Simulation summary

PbSSe<sub>2</sub>Sn<sub>2</sub> [P-3m1] by PET-MAD-S 1.6 (machine-learned potential) -> modulus of rigidity (Hill average) 24.82 GPa, E<sub>VRH</sub> 63.88 GPa, elastic modulus C<sub>11</sub> 82.38 GPa, elastic modulus C<sub>12</sub> 29.01 GPa, elastic modulus C<sub>13</sub> 38.88 GPa, elastic modulus C<sub>33</sub> 71.20 GPa
FeTaTe3 [P21/m] by r²SCAN+D3(BJ)+SOC -> net magnetic moment μ 0.46 μB per atom
NiCu4 [C2/m] by GGA-PBEsol -> average volume per atom 11.1 Å³/atom
V2Rh3Ir3 [P-6m2] by r²SCAN -> E<sub>form</sub> -0.49 eV atom⁻¹
TaPd5 [Cmmm] by WC -> calculated band-gap energy 0.00 eV
AsGaInSb [P3m1], +1.5% biaxial strain in the (11-20) plane by PET-MAD-S 1.6 (machine-learned potential) -> softest optical mode frequency at q = 0 (negative if unstable) 27.13 cm^-1
Ca<sub>2</sub>LaSe<sub>3</sub> [Immm] by HSE06 -> softest optical mode frequency at q = 0 (negative if unstable) 86.99 cm^-1
Ni<sub>5</sub>Ti [Cmmm] by EAM (force field) -> average volume per atom 11.7 Å³/atom
CdMg<sub>2</sub>SSe<sub>3</sub>Zn [Amm2] by OFR2 -> hole conductivity effective mass (directional harmonic mean) 0.418 m₀, enthalpy of mixing ΔH<sub>mix</sub> from the Amm2 end members Mg<sub>2</sub>CdZnSe<sub>4</sub> and Mg<sub>2</sub>CdZnS<sub>4</sub> -3.960 meV per atom
CaPtSn [P4/nmm] by HISS (remark: without LO-TO splitting) -> ω<sub>max</sub>(Γ) 201 cm^-1
BIn<sub>3</sub>P<sub>3</sub>Sb [Amm2] by AM05 (remark: doubtful: it includes the strain energy of another functional's geometry) -> E<sub>form</sub> 0.00 eV atom⁻¹
GeRu<sub>2</sub>Ta [Fm-3m] by MACE-MPA-0 (machine-learned potential) -> average volume per atom 14.6 Å³/atom
HfZrZnIn [I4/mmm] by r²SCAN -> softest optical mode frequency at q = 0 (negative if unstable) 68.15 cm^-1
Rh6SnSb [Fm-3m] by HSE06 -> DOS within ~0.2 eV of E<sub>F</sub> 0.507 states/eV per atom
Mo<sub>2</sub>SSe<sub>2</sub>Te [Pm], +1% biaxial strain in the (001) plane by SevenNet-l3i5+D3(BJ) (machine-learned potential) -> average volume per atom 20.5 Å³/atom
Ge3Si [P-4m2], at 2 GPa by GGA-PBEsol -> electron band mass 0.11 m₀